Computed values

InGaZnO4:Sc (R3m, 25% substitution on the Ga site, [Sc] = 3.1×10²¹ cm⁻³), layered Ga/Zn ordering, periodically repeated neutral impurities, r2SCAN lattice of the pure host crystal, spin-orbit coupling not included by r2SCAN meta-GGA (remark: not checked against measurements) -> number of free charge carriers in the host bands per impurity atom 0.00
amorphous SiBCN with 8 at.% H (Si28B24N54C8H10 model), one Kr atom, at the bottleneck in one glass model, encircled by 8 Si, 3 B and 11 N atoms, centred 1.94 Å from the closest atom of the undistorted host, tightest contact 2.37 Å from guest Kr to host H by transition-state theory on r²SCAN+rVV10 (remark: not checked against measurements; the glass is a bond-switching model; may hold only below about 10^5 Pa; uncertain by an order of magnitude or more; a real film may be far more permeable) -> log10 P at 25 °C for that cell (dilute-gas permeability P in mol/(m·s·Pa)) -52.0
SiMe3(OMe) adsorbed on bare Ge(100), with buckled dimers (p(2×2)), molecular adsorption, coverage 0.78 nm⁻² by rev-vdW-DF2//r²SCAN+rVV10 (remark: the same calculation in r2SCAN+rVV10 missed its lab check) -> E_ad (negative values indicate attraction to the surface) -0.81 eV
gas-phase dissociation Si(OH)(OtBu) → Si(OH) + OtBu by CCSD(T)//ωB97X-D3(BJ) (remark: not checked against measurements) -> D_0 4.93 eV
Pbcn Hf0.5Zr0.5O2 (100) slab in vacuum (2 cation layers), hkl relative to a 4.9 Å × 5.7 Å × 5.2 Å cell, alternating Hf and Zr cation planes, unpassivated by r²SCAN+rVV10 (remark: not checked against measurements; the film left that phase as it relaxed, and what it became depends on the search) -> surface excess energy per unit area relative to the parent crystal, averaged over both sides 1.533 J/m^2, energy with respect to the bulk monoclinic (P21/c) phase 1551.4 meV per cation, vacuum-level difference ΔE_vac between the two sides (absolute value) 0.00 eV
amorphous SiO2 surface at a coverage of 4.1 OH per nm², Si atom (in a molecule with no bond to the surface; bonded to C and 3 Cl) of intact adsorbed Si(nPr)Cl3, θ = 0.69 nm⁻² by PBEsol ΔSCF on r²SCAN+rVV10 geometries (remark: its lab check passed, but had no case like this; one small patch, and a learned potential made the glass; the surface is metastable, as it has a lower form) -> silicon 2p3/2 ionisation energy referred to the adsorbate-free surface's vacuum level after calibration against a single measured line 108.35 eV, Si 2p3/2 chemical shift referenced to the substrate's own Si 2p3/2 line -0.23 eV
a free-standing (010) film of 8 cation layers cut from polar orthorhombic (Pca21) ZrO2, polar axis c, in-plane lattice relaxed, with areas as cut, bare by r²SCAN+rVV10 (remark: not checked against measurements) -> lower principal in-plane strain from the bulk's lattice (positive if tensile) -0.52 %, higher principal in-plane strain from the bulk's lattice (positive if tensile) 0.81 %, energy gained by relaxing the in-plane lattice 2.4 meV per cation
amorphous In-Zn oxide (In:Zn = 2:1), O atom (bonded to 1 In and 2 Zn; 2.63 Å from the defect) at an O vacancy holding two H (charge 0; as two H on metals; the missing O was bonded to 2 In and 2 Zn; nearest metals In at 2.1 Å, Zn at 2.2 Å, Zn at 2.3 Å, In at 2.3 Å and Zn at 3.3 Å) by r2SCAN meta-GGA (remark: not checked against measurements; a learned potential made the glass; with the core hole its sign may differ) -> ΔE_B(O 1s, initial state) with respect to the pristine-film O average -0.23 eV, initial-state O 1s core-level binding energy shift relative to the same atom in the defect-free structure -0.02 eV
F-43m SiGe containing 7.3×10²⁰ cm⁻³ of B_Ge defects (3.12% of Ge sites), ordered alloy, periodic dopants in charge state q = 0, undoped lattice parameters from r2SCAN, w/o SOC by LAK on r²SCAN geometries (remark: not checked against measurements) -> E_VBM − E_F of the pure host at equal hole concentration with a homogeneous compensating background charge 0.289 eV
Cl-containing Σ = 17 (530)[001] symmetrical tilt boundary in BCC Mo, number of solute atoms per unit GB area = 1.15 nm⁻² by DFT (PBEsol) (remark: the same calculation in r2SCAN missed its lab check) -> segregation energy at the most favorable segregation site, referenced to the lowest-energy bulk Mo site (negative means segregation is favorable) -1.70 eV
non-crystalline In–Ga–Zn oxide with [In]:[Ga]:[Zn] = 1:3:6, Zn atom (bonded to 4 O; 3.38 Å from the defect) at interstitial H (charge -1; as a hydroxyl; nearest metals Zn at 2.5 Å, Zn at 2.6 Å, Zn at 2.7 Å, Ga at 2.8 Å and Ga at 2.8 Å) by LAK on r²SCAN geometries (remark: such values missed their lab check; a learned potential made the glass; metals trap two of the electrons, and in HSE06 such forms are almost never as stable as charge +1) -> ⁶⁷Zn quadrupolar coupling constant C_Q -26.1 MHz
silicon-doped wurtzite Al0.67Sc0.33N (6.25% of the cation sites) with 2.08% compensating cation vacancies, fully relaxed, single Al28Sc16Si3N48 SQS by DFT (PBEsol) (remark: not checked against measurements) -> cell length a 3.252 Å, lattice constant c 5.003 Å